First-principles data

According to ωB97M(2)//PBE0-D3(BJ), the gas-phase reaction Al(CH3CH(CH3)O)Cl2 → Al(CH3)Cl2 + CH3CHO (remark: the same calculation in ωB97M-V missed its lab check on main-group barriers; the saddle lies below the separated products) has an activation enthalpy of an individual reaction step at 298 K of 147.5 kJ/mol.

At the r2SCAN + spin-orbit coupling + Boltzmann transport with a constant relaxation time level, Y₄PtGa₁₂ (space group Im3̄m, #229) (cell and coordinates from the r²SCAN meta-GGA) (remark: the same calculation in r2SCAN missed its lab check on Hall coefficients for a constant mean free path) shows an ordinary low-field Hall coefficient R_H at 295 K (negative for electrons) of 2.29 ×10⁻¹⁰ m³/C.

According to LC-ωPBE-D3(BJ)/SMD//B3LYP-D4, the aqueous cleavage of the Si-C bond of Si(OH)3-CH2SiH3 (a cluster model of SiC or SiCO) by F⁻ (3 further explicit waters, etchant at 1 mol/L, associative path) (remark: this method missed its lab check; in ωB97M-V/SMD it lies below a neighboring minimum, so is no barrier from that side) has a ΔG of TS1 for Si-F bond formation at 25 °C with respect to the separate reactants of 52.1 kJ/mol.

According to LAK + Boltzmann transport with a constant relaxation time, L10 silver antimony telluride (cell and coordinates from the r²SCAN meta-GGA) (remark: the same calculation in r2SCAN missed its lab check on Hall coefficients for a constant mean free path; without dispersion, so weakly bound layers or chains may lie too far apart; the lattice has imaginary phonons at 295 K in one or more functionals; the mean Hall coefficient's sign depends on the scattering that is assumed; may not be converged) has an ordinary R_H at 295 K (H ∥ a, low-field limit, negative if electron-like) of 1.33 ×10⁻¹⁰ m³/C, a low-field ordinary Hall coefficient R_H at 295 K for B ∥ c of -1.20 ×10⁻¹⁰ m³/C and a direction-averaged ordinary low-field Hall coefficient R_H at 295 K (negative for electrons) of 0.489 ×10⁻¹⁰ m³/C.